Ti2TaSi3 (P2/m)
functional: MACE-MPA-0 (machine-learned potential)
remark: without LO-TO splitting
highest optical phonon frequency at Γ: 339 cm^-1

CoPdNi2 (R3m)
functional: EAM (force field)
stiffness matrix element C44: 44.12 GPa
Poisson's ratio νH in the Hill approximation: 0.342
isotropic aggregate VP: 4.792 km/s
transverse sound velocity vt of the polycrystalline aggregate: 2.348 km/s
Debye temperature from elastic constants: 341.4 K